[r²SCAN+rVV10] 4-atom Pd cluster on TiN(111) terminated by a complete F layer at the positions of the next N layer, lowest form found, unreacted with the surface (remark: this method missed its lab check; rests on an intact structure that is metastable against reacting with the surface; an idealized termination): average adatom–adatom binding energy per atom of the cluster, isolated-adatom reference (positive = attractive) = 1.00 eV, E_detach (one atom to an isolated adatom) = 2.18 eV, average binding energy per atom of the supported cluster, free-atom reference (positive = bound) = 2.11 eV, E_2 + E_2 − EN (adsorbed clusters, N the total number of atoms) = 4.29 eV
[HSE06+D3(BJ)//r²SCAN+rVV10] cluster of 2 tantalum atoms on the otherwise adsorbate-free (110) face of rutile TiO₂, lowest form found, unreacted with the surface (remark: the same calculation in r2SCAN+rVV10 missed its lab check; rests on an intact structure that is metastable against reacting with the surface; the program warned about an electronic state; depends on the slab's thickness): average adatom–adatom binding energy per atom of the cluster, isolated-adatom reference (positive = attractive) = 0.87 eV, E_detach (one atom to an isolated adatom) = 1.74 eV, average binding energy per atom of the supported cluster, free-atom reference (positive = bound) = 6.00 eV
[r²SCAN+rVV10] Ti_3 on W(110)-(2×1)-O (0.5 ML, threefold hollow sites), lowest form found, including any reaction with the surface (remark: this method missed its lab check; may include a change of the surface itself; it reacts with the surface, and a lower structure may well be missing): average adatom–adatom binding energy per atom of the cluster, isolated-adatom reference (positive = attractive) = 0.91 eV, per-atom energy with the bulk metal as zero = -1.12 eV, average binding energy per atom of the supported cluster, free-atom reference (positive = bound) = 5.99 eV
[rev-vdW-DF2] Sb_6 cluster on monolayer MoSe₂, lowest form found, unreacted with the surface (remark: the same calculation in r2SCAN+rVV10 missed its lab check): average adatom–adatom binding energy per atom of the cluster, isolated-adatom reference (positive = attractive) = 2.20 eV, E_detach (one atom to an isolated adatom) = 2.65 eV, average binding energy per atom of the supported cluster, free-atom reference (positive = bound) = 2.52 eV, E_4 + E_2 − EN (adsorbed clusters, N the total number of atoms) = 1.18 eV, E_3 + E_3 − EN (adsorbed clusters, N the total number of atoms) = 2.40 eV
[PBEsol] adsorbed Al_5 cluster on the clean (001) surface of C54-type TiSi₂, lowest form found, unreacted with the surface (remark: the same calculation in r2SCAN+rVV10 missed its lab check; rests on an intact structure that is metastable against reacting with the surface; the thin slab distorts; the surface is metastable, as it has a lower form): average adatom–adatom binding energy per atom of the cluster, isolated-adatom reference (positive = attractive) = 0.45 eV, E_detach (one atom to an isolated adatom) = 0.48 eV
[PBEsol] 3-atom indium cluster supported on monolayer HfS₂ in the 1T phase, lowest form found, unreacted with the surface (remark: the same calculation in r2SCAN+rVV10 missed its lab check): average adatom–adatom binding energy per atom of the cluster, isolated-adatom reference (positive = attractive) = -0.12 eV, E_detach (one atom to an isolated adatom) = -0.19 eV, average binding energy per atom of the supported cluster, free-atom reference (positive = bound) = 2.38 eV
[rev-vdW-DF2] Ti_3 cluster on monolayer MoTe₂, lowest form found, unreacted with the surface (remark: the same calculation in r2SCAN+rVV10 missed its lab check; a cluster changed between flat and heaped in this method): average adatom–adatom binding energy per atom of the cluster, isolated-adatom reference (positive = attractive) = 1.21 eV, E_detach (one atom to an isolated adatom) = 2.61 eV, per-atom energy with the bulk metal as zero = 2.15 eV, average binding energy per atom of the supported cluster, free-atom reference (positive = bound) = 3.23 eV
[rev-vdW-DF2] 4-atom gold cluster supported on monolayer SnS₂ in the 1T phase, lowest form found, unreacted with the surface (remark: the same calculation in r2SCAN+rVV10 missed its lab check; rests on an intact structure that is metastable against reacting with the surface): average adatom–adatom binding energy per atom of the cluster, isolated-adatom reference (positive = attractive) = 0.60 eV, E_detach (one atom to an isolated adatom) = 0.48 eV